Relaxed structures from a DFT study of the aqueous cleavage of the Si-H bond of SiH3-H by OH⁻ with N(CH3)4⁺; 3 further explicit waters, its parts already together

They can include metastable forms and fragments. Learned potentials proposed many of the starting structures.

The reactants' complex (4 C, 23 H, 1 N, 4 O and 1 Si atoms, singlet), relaxed in B3LYP-D4 in a continuum of water:
33
pbc="F F F"
Si 0.378 -2.741 2.47
H -0.936 -2.109 2.205
O -1.329 -1.59 -2.276
C -0.103 1.334 1.902
N 0.476 1.628 0.551
C -0.556 2.309 -0.297
C 0.893 0.346 -0.105
C 1.669 2.523 0.704
O -2.731 -0.936 -0.17
O -0.802 0.597 -3.591
O 1.05 -2.62 -1.957
H 1.248 -1.787 3.2
H 1.018 -3.106 1.183
H 0.185 -3.964 3.288
H -1.864 -2.19 -2.816
H -0.398 2.282 2.368
H 0.66 0.831 2.506
H -0.975 0.683 1.772
H -0.86 3.237 0.203
H -1.412 1.635 -0.409
H -0.112 2.528 -1.275
H 1.659 -0.13 0.519
H 1.296 0.577 -1.097
H 0.014 -0.3 -0.194
H 1.346 3.457 1.179
H 2.083 2.724 -0.292
H 2.409 2.011 1.33
H -2.174 -1.203 -0.978
H -2.13 -1.017 0.585
H -0.23 0.337 -4.328
H -1.01 -0.273 -3.102
H 1.127 -2.834 -1.016
H 0.112 -2.238 -2.063

The products' complex (4 C, 23 H, 1 N, 4 O and 1 Si atoms, singlet), relaxed in B3LYP-D4 in a continuum of water:
33
pbc="F F F"
Si -2.586 1.041 -1.835
H 2.545 -1.755 -1.771
O -2.107 -0.235 -0.989
C 1.175 -0.499 1.131
N 1.287 0.948 0.756
C 1.386 1.07 -0.735
C 0.071 1.683 1.236
C 2.511 1.537 1.389
O -1.201 -3.334 0.815
O -0.636 -2.246 -1.721
O -2.601 -0.971 1.446
H -1.658 1.372 -2.965
H -2.682 2.29 -1.012
H -3.938 0.873 -2.463
H 2.567 -2.409 -2.161
H 1.109 -0.571 2.223
H 2.065 -1.023 0.764
H 0.273 -0.91 0.667
H 0.488 0.626 -1.178
H 1.455 2.134 -0.993
H 2.282 0.535 -1.069
H -0.809 1.246 0.753
H 0.175 2.74 0.964
H 0.007 1.573 2.325
H 2.42 1.442 2.477
H 2.579 2.593 1.101
H 3.388 0.985 1.029
H -1.717 -2.562 1.139
H -0.932 -3.051 -0.088
H -1.182 -1.423 -1.488
H 0.282 -1.943 -1.77
H -2.462 -0.633 0.498
H -3.554 -1.122 1.526

An intermediate (4 C, 23 H, 1 N, 4 O and 1 Si atoms, singlet), relaxed in B3LYP-D4 in a continuum of water:
33
pbc="F F F"
Si -1.842 0.309 3.449
H -0.67 -0.366 4.099
O -0.898 0.248 1.77
C 1.536 -1.606 -2.985
N 0.906 -1.179 -1.694
C -0.523 -1.632 -1.661
C 1.652 -1.793 -0.547
C 0.959 0.316 -1.579
O -0.013 3.45 -0.085
O 1.293 1.751 1.746
O -2.129 1.584 -0.171
H -1.844 1.792 3.232
H -2.908 -0.557 2.845
H -2.617 0.431 4.812
H -0.693 -0.661 1.501
H 0.979 -1.148 -3.811
H 2.578 -1.266 -2.992
H 1.488 -2.699 -3.051
H -0.543 -2.725 -1.744
H -0.968 -1.312 -0.712
H -1.053 -1.173 -2.504
H 1.181 -1.47 0.388
H 1.603 -2.884 -0.645
H 2.693 -1.451 -0.587
H 0.498 0.606 -0.63
H 2.008 0.63 -1.607
H 0.406 0.749 -2.42
H -0.812 2.885 -0.182
H 0.527 2.949 0.566
H 0.487 1.152 1.794
H 1.386 2.118 2.637
H -1.707 1.042 0.563
H -2.96 1.911 0.205

An intermediate (4 C, 23 H, 1 N, 4 O and 1 Si atoms, singlet), relaxed in B3LYP-D4 in a continuum of water:
33
pbc="F F F"
Si 0.226 -2.716 -1.845
H 1.436 0.534 -1.844
O 1.567 -1.78 -1.68
C -2.042 0.179 0.158
N -1.158 0.681 1.26
C -0.599 2.019 0.879
C -0.034 -0.288 1.476
C -1.955 0.812 2.522
O -0.562 1.064 -3.288
O 2.957 1.238 0.033
O 3.288 -1.537 0.523
H -0.803 -2.03 -2.673
H 0.605 -3.991 -2.506
H -0.385 -3.042 -0.528
H 1.483 -0.719 -1.762
H -1.446 0.107 -0.759
H -2.865 0.891 0.021
H -2.429 -0.806 0.442
H -0.024 1.904 -0.047
H -1.434 2.714 0.729
H 0.049 2.369 1.691
H 0.532 -0.376 0.544
H 0.609 0.098 2.276
H -0.46 -1.257 1.759
H -2.771 1.524 2.346
H -2.358 -0.174 2.783
H -1.293 1.177 3.315
H -1.044 0.225 -3.349
H 0.227 0.845 -2.713
H 2.385 1.67 0.686
H 2.336 0.998 -0.719
H 3.267 -0.556 0.494
H 2.696 -1.777 -0.222
